crystal; symmetry; method; elastic constant (C11) [GPa]; elastic constant (C12) [GPa]; elastic constant (C13) [GPa]; elastic constant (C33) [GPa]; elastic constant (C44) [GPa]; elastic constant (C66) [GPa]
SnNbZr2; P4/mmm; DFT-r2SCAN; 160; 113; 85.9; 185; 62.5; 58.1